First-principles data

mohite (SnCu2S3), (010) facet, slab thickness = 11.4 Å
functional: DFT (PBE)
remark: doubtful: it includes the strain energy of another functional's geometry
surface formation energy: 0.46 J/m2

MoZrS4 in P-6m2
functional: DFT (PBEsol)
electronic DOS in a window of about ±0.4 eV centered on the Fermi energy: 0.189 states/eV per atom

wurtzite InAs in P63mc, (10-10) surface, 15.1 Å film
functional: DFT (PBE)
⟨dNN⟩: 2.653 Å
separation of the film's two opposite outermost atomic planes: 13.21 Å
smallest interatomic separation: 2.587 Å

WMoO6 in P4mm
functional: PBE+U
theoretical HOMO-LUMO gap: 0.052 eV

Al8Se7S in Cm, Si_Al defect (site 8 of 8), 1/16 substitution
functional: PBE+D3(BJ)
substitutional energy: 1.72 eV

CuPt-type AlInP2, (11-20) facet, slab thickness = 10.0 Å
functional: DFT (PBEsol)
E_vac − E_VBM: 5.47 eV

Pb4Sr6Ba6S3O in Fmm2
functional: DFT (PBE)
V/N: 38.5 A^3/atom

NiPtGeSi in Pmn21, (100) surface, 3.6 Å film
functional: DFT (PBE)
work function Φ: 4.82 eV